Formula; Space group; System; Functional; Isotropic ¹⁴N hfcc [MHz]; Axial part b of the ¹⁴N hyperfine interaction (A∥ = a_iso + 2b) [MHz]; Quadrupolar coupling constant CQ for nitrogen-14 [MHz]; N↑ − N↓ in the atom's Voronoi cell [electrons]
wurtzite AlN; P63mc; Hf on Al's site next to Y on Al's site, charge 0, spin 1/2, about C1 symmetry, nucleus: N with 2 Al at 1.82 to 1.84 Å, 1 Hf at 2.02 Å and 1 Y at 2.19 Å, 2.02 Å from the atom with the most spin; PBEsol on HSE06 geometries; 1.76; 1.71; 0.90; 0.056